Computed values

At the PBE-D3(BJ) level, ATO-type SiO2 at 322 K and 1.6 bar shows an energy above the quartz form of 8.5 kJ/mol per T.